DFT results

[r²SCAN] Co6Ga5Ge [Cmmm], (010) surface, 18.1 Å film: density of states within about 0.2 eV of the Fermi level = 0.479 states/eV per atom, spin polarisation near the Fermi level = 11.93 %, largest spin moment on one atom = 0.966 μB
[GGA-PBEsol] Ni2PtFe3 [No. 51]: lattice constant a = 3.635 Å, lattice constant b = 3.624 Å, lattice constant c = 10.65 Å, density = 11.37 g/cm³, mean distance to the nearest neighbour = 2.498 Å, shortest distance between two atoms = 2.463 Å
[r²SCAN] W2FeLiO8 [No. 15], titanium-for-iron substitution (TiFe), 1 of 4 replaced (remark: not the ground state): lattice constant a = 9.305 Å, lattice constant b = 11.46 Å, lattice constant c = 4.902 Å, mean distance from the doped site to its 6 nearest neighbours = 1.977 Å, change in volume per atom = 0.449 %
[GGA-PBEsol] CuPdNi3 [No. 63]: bulk modulus = 207 GPa
[r²SCAN+D3(BJ)] V3Se2 [No. 139]: density of states within about 0.4 eV of the Fermi level = 0.720 states/eV per atom
[HSE06+D3] Sb6S4Te5 [C2/m], sheet, 2 layers: cleavage energy = 0.24 J/m2
[HSE] W3Mg4TeO16 [No. 5]: energy of mixing from MgWO4 and MgTeO4 in the P2/c structure = -5.696 meV/atom
[DFT-LDA] SnY4SbSe2 [No. 10]: volume = 25.4 Å³/atom
[r²SCAN] Al5CuTa2 [No. 123], neutral copper on the tantalum site (CuTa) (next to 8 Al and 4 Cu), 32-atom supercell, referenced to the pure elements: formation energy = 0.44 eV
[GGA-PBEsol] YGa3Al2 [P-3m1], (11-20) surface, 9.0 Å film: surface energy = 1.11 J/m2
[HSE] Al2In4N5As [No. 8], neutral indium vacancy (VIn) (site 1 of 4), 36-atom simulation cell: density of states within about 0.4 eV of the Fermi level = 0.138 states/eV per atom
[r²SCAN] MoW2TaP4 [No. 156], boron-for-phosphorus substitution (BP) (next to 3 Mo and 3 W), 1 of 16 replaced: substitution energy = 0.73 eV
[r²SCAN] GaInAs2(010) surface [No. 26], d_slab = 14.4 Å: surface energy = 0.57 J/m2
[GGA-PBEsol] CrMo2TaN2 [No. 99], tungsten-for-tantalum substitution (WTa), 1 of 4 replaced (remark: doubtful): substitution energy = 1.76 eV
[PET-OMat-S+D3(BJ) (machine-learned potential)] strontium disulfide (SrS2) [No. 15], neutral sulfur self-interstitial (S_i), strontium-rich, 24 atoms/cell: formation energy = 3.20 eV
[r²SCAN+rVV10] In3AgAu3Pd2 [No. 189], neutral indium on the gold site (InAu), 27-atom supercell, referenced to the pure elements (remark: doubtful): formation energy = -0.11 eV
[MACE-MPA-0 (machine-learned potential)] Au3PdHf2 [No. 99], titanium-for-hafnium substitution (TiHf) (next to 9 Au and 1 Pd), 1 of 8 replaced: substitution energy = 0.44 eV
[r²SCAN] InZnNO [No. 29]: computed band gap = 0.52 eV
[HSE] IrSc6O12 [No. 148], neutral iridium self-interstitial (Ir_i), 38-atom simulation cell: computed widest gap near the Fermi level = 1.515 eV, computed gap between filled and empty levels = 1.203 eV, net spin moment of the cell = 1 μB, largest spin moment on one atom = 0.744 μB
[r²SCAN] W2TaTi(010) surface [No. 44], d_slab = 4.5 Å: computed band gap = 0.00 eV
[PBEsol+SOC] BiIn7Au4 [No. 215], cadmium-for-indium substitution (CdIn) (site 1 of 3), 1 of 14 replaced: substitution energy = 0.03 eV
[OFR2] In4Mg6Ca [No. 187]: density of states within about 0.4 eV of the Fermi level = 0.365 states/eV per atom
[PBEsol+DMFT] CrInCs2I6(110) surface [No. 225], d_slab = 8.3 Å (remark: not the ground state): largest lasting moment of a d shell in the paramagnet = 3.451 μB, largest instantaneous moment of a d shell = 3.626 μB
[r²SCAN] Bi2AcLi2K(11-20) surface [No. 164], d_slab = 9.8 Å: electron affinity = 2.52 eV
[PET-OMAD-S (machine-learned potential)] AgCuSb [I4/mmm], (100) surface, 6.3 Å film: surface energy = 0.86 J/m2
[HSE] WNbTa2C4(11-20) surface [No. 160], d_slab = 6.2 Å: work function = 4.22 eV
[HSE] Ga2TeS, sheet: electron affinity = 3.91 eV
[r²SCAN+rVV10] YCaAsS [No. 160] (remark: doubtful): mean electron effective mass = 0.29 m_e
[r²SCAN] SrRbCl2Br(101) surface [No. 127], d_slab = 7.0 Å (remark: doubtful: the cells may differ in a second way, such as a distortion that only some of them made, so their differences needn't come from the stated change): ionization energy = 6.18 eV
[PET-OMat-S (machine-learned potential)] Hf2Ni2Zn3 [C2/m]: volume = 15.3 Å³/atom
[HSE] Al3RuNb2(10-10) surface [No. 194], d_slab = 4.5 Å (remark: doubtful): work function = 3.78 eV
[rev-vdW-DF2] Pb4CdS5 [Immm]: hole mass (harmonic mean over directions) = 0.326 m_e